Computed values

With r²SCAN, we obtain for W₂CrMn₃ (space group R3̄m) an interband ε2 (3 eV) of 27 and an interband ε2 (5 eV) of 16.
With r²SCAN, we obtain for HfPtAl5 (space group P4/mmm) a mean Bader basin volume (Hf) of 16.8 Å³, a mean Bader basin volume (Pt) of 37.7 Å³ and a mean Bader basin volume (Al) of 12.9 Å³.
Calculations on RbNaZrTe₃ (space group C2/c) with r2SCAN+rVV10 yield a mean Bader charge (Rb) of 0.82 e, a mean Bader charge (Na) of 0.84 e, a mean Bader charge (Zr) of 1.79 e and a mean Bader charge (Te) of -1.15 e.
Calculations on FePd₃ (space group Pmmn) with r²SCAN yield a nearest neighbours (Fe–Pd) of 2.71 Å and a nearest neighbours (Pd–Pd) of 2.71 Å.